* amorphous InGaZnO4 (cooled at 3 K/ps), O atom (bonded to 2 Ga and 1 Zn; 3.25 Å from the defect) at an O vacancy with one H 3.7 Å away (charge -1; as H on metal; the missing O was bonded to 1 In, 1 Ga and 2 Zn; the metals nearest to the vacant site are Ga at 1.2 Å, Ga at 1.7 Å, Ga at 2.8 Å, Zn at 3.0 Å and In at 3.3 Å): HSE06 on r²SCAN geometries (remark: such values missed their lab check; a learned potential made the glass; it may ionize in a larger cell; metals trap two of the electrons, and in HSE06 such forms are almost never as stable as charge +1) C_Q (e²qQ/h) of ¹⁷O 5.21 MHz